Calculated properties

Q: What does ωB97M-V/SMD//B3LYP-D4 give for Si–O bond cleavage in SiF3-OSiH3 (a cluster model of SiO2) by F⁻ in aqueous solution (extra explicit waters: 3, etchant: 1 M, mechanism: associative) (remark: this method missed its lab check)?
A: The ΔG‡ at 25 °C (maximum rise in G from the reactants or any prior minimum) is 39.6 kJ mol⁻¹ and the log10 of the per-bond transition state theory rate in s⁻¹ at 25 °C in 1 M etchant is 5.8.